First-principles data

1. hydroxylated wurtzite ZnO(0001) with 5.6×10¹⁴ cm⁻² bridging OH groups, reaction OH* + MeOH → OMe* + H2O (surface group's replacement), in-plane supercell area 1.08 nm²: HSE06-D3(BJ)//r2SCAN+rVV10 (remark: not checked against measurements; a barrierless path may exist; the polar slab has an unscreened field; the product isn't quite the equation's; the saddle may be that of another motion) activation barrier (from the adsorbed state) 0.01 eV, transition-state energy (relative to the separated reactants) -0.96 eV, reverse barrier (from the adsorbed products) 0.32 eV, overall barrier (largest rise from any state to a later one, desorption included) 1.31 eV
2. β-Si₃N₄(0001) (F: 6.0 nm⁻², NH: 6.0 nm⁻²), etch step (*N)2(*NH)SiF + H2O(g) → (*N)(*NH)SiF(OH) + *NH (H2O breaking the Si-N back bond (to *N)), A_cell = 1.50 nm²: rev-vdW-DF2//r2SCAN+rVV10 (remark: r2SCAN+rVV10 missed its lab check on barriers) activation barrier (from the adsorbed state) 1.68 eV, transition-state energy (relative to the separated reactants) 1.29 eV, reverse barrier 0.47 eV
3. bare Ag(111), reaction CoCp(CO)2 → Co(C5H5)(CO)* + CO* (dissociative adsorption), 1.15 nm² cell: rev-vdW-DF2//r2SCAN+rVV10 (remark: r2SCAN+rVV10 missed its lab check on barriers) activation barrier (from the adsorbed state) 0.84 eV, transition-state energy (relative to the separated reactants) 0.32 eV, reverse barrier 0.19 eV, overall barrier (largest rise from any state to a later one) 0.84 eV
4. α-AlF₃(112̄0) surface, ligand transfer F* + SiCl4 → Cl* + SiFCl3, which hands Cl to a top Al atom (originally bonded to 5 F), 1.39 nm² slab cell: RPBE//r2SCAN+rVV10 (remark: r2SCAN+rVV10 missed its lab check on barriers) activation barrier (from the adsorbed state) 0.68 eV, transition-state energy (relative to the separated reactants) 1.07 eV, reverse barrier (from the adsorbed products) 0.60 eV
5. HfF4(100), ligand transfer F* + TiCl4 → Cl* + TiFCl3, which hands Cl to a top Hf atom (originally bonded to 6 F; already with 2 Cl in place of as many F), 1.52 nm² cell: RPBE//r2SCAN+rVV10 (remark: r2SCAN+rVV10 missed its lab check on barriers; a higher saddle may lie on the way; other bonds change too; the barrier may be largely the molecule's release from another site; the saddle may be that of another motion) activation barrier (from the adsorbed state) 0.34 eV, transition-state energy (relative to the separated reactants) 1.42 eV, reverse barrier (from the adsorbed products) 0.24 eV, overall barrier (largest rise from any state to a later one, desorption included) 1.42 eV
6. α-cristobalite SiO₂(101) surface with 4.9 single silanols/nm², etch step (*NH)SiF2(CH3) + H2O(g) → *NH2 + SiF2(CH3)(OH)(g) (H2O breaking the last Si-N back bond), A_cell = 1.63 nm²: HSE06-D3(BJ)//r2SCAN+rVV10 with a ωB97M-V cluster correction (remark: r2SCAN+rVV10 missed its lab check on barriers) activation barrier (from the adsorbed state) 1.32 eV, transition-state energy (relative to the separated reactants) 0.66 eV, reverse barrier (from the adsorbed products) 1.30 eV
7. MgCl₂(101̄4) slab, ligand transfer Cl* + CF3COOH → CF3COO* + HCl, which hands CF3COO to a top Mg atom (originally bonded to 5 Cl), 1.56 nm² slab cell: rev-vdW-DF2//r2SCAN+rVV10 (remark: r2SCAN+rVV10 missed its lab check on barriers; a lower path may exist) activation barrier (from the adsorbed state) 0.61 eV, transition-state energy (relative to the separated reactants) -0.31 eV, reverse barrier (from the adsorbed products) 0.08 eV, overall barrier (largest rise from any state to a later one, desorption included) 0.85 eV
8. hydroxylated m-ZrO₂(1̄11) surface with 4.5 nm⁻² of bridging OH, reaction O-H* + AlMe2(OiPr) → O-AlMe(OiPr)* + CH4 (first ligand exchange), A_cell = 1.33 nm²: rev-vdW-DF2//r2SCAN+rVV10 (remark: r2SCAN+rVV10 missed its lab check on barriers) activation barrier (from the adsorbed state) 0.61 eV, transition-state energy (relative to the separated reactants) -2.14 eV, reverse barrier (from the adsorbed products) 1.67 eV
9. InSb(110) clean surface, reaction PH2C(CH3)3(g) → PHC(CH3)3* + H* (dissociative adsorption; PHC(CH3)3 goes to the In atom and H to the Sb atom) at two bonded surface atoms (bare In and bare Sb), in-plane supercell area 1.80 nm²: r2SCAN+rVV10 (remark: this method missed its lab check on barriers) activation barrier (from the adsorbed state) 1.61 eV, transition-state energy (relative to the separated reactants) 0.56 eV, reverse barrier 0.85 eV
10. hydroxylated hexagonal La2O3(0001), with 10.0 OH per nm², etch step *La + *OH + HCl(g) → *La-Cl + H2O(g) (HCl turning OH into H2O), A_cell = 1.20 nm²: r2SCAN+rVV10 (remark: not checked against measurements; no saddle was found; the surface has many forms, and lower ones may exist; the surface is metastable, as it has a lower form) activation barrier (from the start of the path) 0.00 eV
11. Ge(100)(2×1) with two H atoms per dimer (one on each Ge), etch step (*Ge)2(*GeH)GeCl + HCl(g) → (*Ge)2GeCl2 + *GeH2 (HCl breaking the Ge-Ge dimer bond), A_cell = 1.28 nm²: HSE06-D3(BJ)//r2SCAN+rVV10 (remark: r2SCAN+rVV10 missed its lab check on barriers) activation barrier (from the adsorbed state) 1.63 eV, transition-state energy (relative to the separated reactants) 1.34 eV, reverse barrier 1.44 eV
12. Si0.5Ge0.5(100)-(2×1), with one Cl on each dimer atom, etch step (*Si)2SiCl2 → the surface without it + SiCl2(g) (SiCl2 leaving; once the site has reacted with 1 HCl), at the Si that starts bonded to Cl at 2.06, Cl at 2.07, Si at 2.36 and Si at 2.38 Å, whose 2.36 Å bond breaks, whose 2.38 Å bond breaks, 1.22 nm² cell: RPBE//r2SCAN+rVV10 (remark: r2SCAN+rVV10 missed its lab check on barriers; a lower path may exist; includes the strain of a crowded layer; one random arrangement of the alloy; other bonds change too) activation barrier 1.71 eV, reverse barrier (from the adsorbed products) 0.19 eV, overall barrier (largest rise from any state to a later one, desorption included) 1.71 eV